Calculated properties

Crystal & Symmetry & Case & Method & Remark & Result & observed \\
\hline
Pt$_{5}$Fe$_{4}$Nb & P4/mmm, tetragonal & - & MACE-MPA-0 (machine-learned potential) & - & lowest q = 0 optical phonon frequency ν$_{opt}$ (minus sign if imaginary) 45.60 cm⁻¹ & - \\
ordered Sn$_{0.5}$Ge$_{0.5}$O$_{2}$ & Pmmm, orthorhombic & - & BEEF-vdW & doubtful: it includes the strain energy of another functional's geometry & formation energy -1.54 eV atom⁻¹ & - \\
4Hb-TaS2 & P63/mmc & N substituting for S (site 1 of 2), 1 in 24 & MACE-MPA-0 (machine-learned potential) & doubtful: it includes the strain energy of another functional's geometry & energy of substitution 0.16 eV & - \\
Bi$_{2}$SrO$_{6}$ & P-31m, trigonal & point defect $\mathrm{Co_{Bi}}$, 1 in 6 & DD-r²SCANH & - & theoretical largest energy gap near the Fermi level 3.410 eV; theoretical energy of the lowest unoccupied state relative to the highest occupied state 3.410 eV; net spin magnetic moment per cell 2 μB; maximum local spin moment 1.969 μB & undoped Bi2SrO6 (P-31m): optical gap = 2.0 eV (diffuse reflectance) \\